{"formula": "gallium(III) nitride (GaN)", "case": "phosphorus–lithium defect pair (P_N–Li_Ga), charge +1, spin 1/2, about C1 symmetry, nucleus: Ga with 4 N at 1.92 to 2.00 Å, 3.03 Å from the atom with the most spin", "xc": "r2SCAN on HSE06 geometries", "remark": "this charge is never the stable one; the isotropic part lacks core polarization; in a test radical the isotropic part was over 25% off the all-electron value", "isotropic hf interaction constant a of ⁶⁹Ga [MHz]": 11.1, "⁶⁹Ga anisotropic hyperfine parameter b (A∥ = a + 2b) [MHz]": 1.15}